{"formula": "Sr3Cu2Fe2As4", "sg": "No. 164", "case": "neutral missing strontium atom (next to 6 As, 3 Cu and 3 Fe), 33-atom supercell", "xc": "r²SCAN", "average nearest-neighbor outward relaxation at the defect site [Å]": 0.005, "maximum host-atom displacement [Å]": 0.211}
{"formula": "Al5Sb3Te3", "sg": "Pmm2", "case": "neutral Al vacancy (next to 4 Sb), 44-atom cell", "xc": "r²SCAN", "average nearest-neighbor outward relaxation at the defect site [Å]": -0.294, "maximum host-atom displacement [Å]": 0.311}